Simulation summary

According to PET-OMAD-S (machine-learned potential), Mg2GeO2Se2 (Cm) (under uniaxial strain of -4.5% in the [010] direction) has a volume per atom of 19 Å3/atom.
At the MACE-MPA-0 (machine-learned potential) level, MoWN2 (P63/mmc) (under uniaxial strain of +3% in the [1-100] direction) shows a volume per atom of 10 Å3/atom.
At the PET-OMat-S (machine-learned potential) level, Pt4GeSi3 (Pm) shows a volume per atom of 16 Å3/atom.
At the CHGNet 0.3.0 (machine-learned potential) level, TiNb3O8 (Immm) (-3% biaxial strain in the (001) plane) shows a volume per atom of 11 Å3/atom.
At the rev-vdW-DF2 level, TiHfC2 (R3m) shows a volume per atom of 14 Å3/atom.
According to GGA-PBEsol, B20 cobalt monogermanide has a volume per atom of 12 Å3/atom.
At the MACE-MPA-0 (machine-learned potential) level, CdZnCa8O10 (R-3m) shows a volume per atom of 14 Å3/atom.
According to DFT-LDA, CsCl-type cobalt monosilicide has a volume per atom of 10 Å3/atom.
At the r²SCAN level, TiZrHf2O8 (R3m) (at 6 GPa) shows a volume per atom of 10 Å3/atom.
At the GGA-PBEsol level, NbTaP2 (Imm2) (under biaxial strain of +1% in the (001) plane) shows a volume per atom of 16 Å3/atom.
According to rVV10, ScBN2 (Pmma) has a volume per atom of 10 Å3/atom.
At the GGA-PBEsol level, AlGa3Sb4 (Pmm2) shows a volume per atom of 29 Å3/atom.